We ran LDA on Cd2SSe (space group P4/mmm) (at 2 GPa) and found that its mean magnitude of the group velocity on the Fermi surface is 4.066 10⁵ m/s. We ran r2SCAN+D3(BJ) on MoReSe4 (space group P-6m2, hexagonal) (external pressure of 6 GPa) and found that its D(E) averaged from about 0.2 eV below to about 0.2 eV above EF is 0.516 states/eV per atom. When LaSc2AlO6 (space group R32, rhombohedral) is calculated with PBE, the calculated density is 4.623 g cm⁻³, the mean nearest-neighbour (NN) spacing is 1.968 Å, the length of lattice vector a is 5.500 Å, the cell length c is 14.47 Å and the Al-site bond length averaged over the 3 nearest neighbours is 1.795 Å. When HfTi2VO8 (space group P-4m2, tetragonal) is calculated with vdW-DF2, the magnetic moment is 0.08 Bohr magnetons per atom. When MgZnSe2 (space group P3m1, trigonal) is calculated with LDA, the cell volume per atom is 23.8 Å³ per atom. We ran PBEsol0 on rock-salt PbTe (space group Fm-3m, cubic) and found that its theoretical energy band gap is 1.50 eV. In the lab, PbTe (Fm-3m) shows a band gap of 0.31 eV (direct). We ran LDA on HfMn2 (space group P63/mmc) and found that its D(E) averaged from about 0.4 eV below to about 0.4 eV above EF is 1.287 states/eV per atom. We ran HSE06 on Ba2HfRuO6 (space group Fm-3m, cubic) and found that its largest atomic spin magnetic moment is 1.479 μ_B.